DFT results

Y2Bi4S9 in P-3c1, #165; r2SCAN+rVV10; distance to the next valence band 0.26 eV
Rb4In2S5 in P-1, #2; r2SCAN+rVV10; electron density of states mass 0.35 m_e; effective density of conduction states at 300 K 5.1e+18 per cm³; distance to the next conduction band 0.92 eV; hole mass 6.9 m_e; hole density of states mass 5.6 m_e; effective density of valence states at 300 K 3.3e+20 per cm³
Sc2FeAl8 in P4/mmm, #123; r2SCAN meta-GGA; field gradient Vzz (Sc) -0.46 ×10²¹ V/m²; field gradient's asymmetry (Sc) 0.00; quadrupole coupling size (Sc) 2.44 MHz; highest NQR line (Sc) 0.523 MHz; field gradient Vzz (Fe) 1.68 ×10²¹ V/m²; field gradient's asymmetry (Fe) 0.00
HgSnPo in P4/nmm, #129; r2SCAN+rVV10; electrons per atom (filled shells, Po 6p) 4.2; band centre from the Fermi level (filled shells, Po 6p) -2.81 eV
Sr2Pb2YCu3O8 in Pmna; r2SCAN meta-GGA; Neel temperature 229 K; mean field temperature 390 K; Curie Weiss temperature -330 K; magnon bandwidth 452 meV; fastest magnon speed 140 km/s; slowest magnon speed 3.9 km/s
Zr2Pd2P3 in C2/m; r2SCAN meta-GGA; mean Bader charge (Zr) 1.74 e; mean Bader charge (Pd) -0.29 e; mean Bader charge (P) -0.97 e
Na5AtBr4 in C2/m; r2SCAN shifted to the HSE06 gap with spin–orbit coupling; onset of direct absorption at 1 per μm 3.68 eV; theoretical onset above band gap 0.33 eV; onset of direct absorption at 10 per μm 5.40 eV; direct absorption at 589 nm 0.00 per μm; efficiency of an ideal solar cell 0.5 μm thick by direct absorption 1.1 %
Sc4PdZn2Ga in R-3m, #166; r2SCAN meta-GGA; wavelength (dip in reflectance) 480 nm; reflectance (dip in reflectance) 41 %